Simulation summary

With r2SCAN+rVV10, we obtain for a S_N center (site 1 of 3) in CrTi4C2N3 (space group R3m, rhombohedral) (1 out of 12) a mean density of states in a window of roughly ±0.4 eV centred on E_F of 0.288 states/eV per atom, a spin polarization near E_F of -12.66 % and a largest atomic spin magnetic moment of 2.488 μB.
Calculations on a neutral Zn_Ag center (14-fold site) in Zn3Ag9La (space group P-1, triclinic) (26 atoms/cell) with vdW-DF-cx yield a mean density of states in a window of roughly ±0.4 eV centred on E_F of 0.407 states/eV per atom.
Calculations on the (0001) surface plane of Pd6Ca8Sr (space group R-3, rhombohedral) (t_film = 12.0 Å) with PBEsol yield a mean density of states in a window of roughly ±0.2 eV centred on E_F of 0.458 states/eV per atom.
Calculations on a Zn_Hg center in HgCu2SiSeTe3 (space group Cm, monoclinic) (1 out of 4) with PBEsol yield a mean density of states in a window of roughly ±0.4 eV centred on E_F of 0.095 states/eV per atom.
Calculations on a neutral V_O center (site 1 of 2) in Zn3K2O4 (space group C2/c, monoclinic) (36 atoms/cell) with r2SCAN yield a mean outward displacement of first-shell atoms from the defect site of -0.167 angstrom and a greatest distance moved by any host atom of 0.273 angstrom.
With LDA, we obtain for Y6AsBi3Sb2 (space group C2) a computed band gap of 0.0 eV.
With BEEF-vdW, we obtain for Tl substituting for Ga in In2GaAl3As6 (space group P1) (1 in 4) (remark: doubtful: it includes the strain energy of another functional's geometry) a substitutional energy of 1.1 eV.
Calculations on a Ta_Sc center in PdScY (space group P31m, trigonal) (1 out of 9) with HSE06 yield a substitutional energy of 1.4 eV.
With r2SCAN, we obtain for a Te_Sb center in enargite-type Cu3SbS4 (1 out of 4) a substitutional energy of 1.0 eV.
Calculations on NiFe3Co4 (space group P-6m2, hexagonal) with MEAM (force field) yield a G_Hill of 76.03 GPa, a VRH-averaged elastic modulus E of 203.3 GPa, an elastic modulus C11 of 292.2 GPa, an elastic modulus C12 of 159.3 GPa, an elastic modulus C13 of 150.0 GPa and an elastic modulus C33 of 379.4 GPa.
Calculations on a N_O center (3-fold site) in SnPbLa2O6 (space group R3, rhombohedral) (1 out of 24) with vdW-DF-C09 yield a computed largest gap near E_F of 1.997 eV and a computed occupied-unoccupied gap of 0.236 eV.
With OFR2, we obtain for ordered Mg0.25Hg0.25Zn0.5Se0.5S0.5 (space group Cm, monoclinic) a volume of 23 A^3/atom.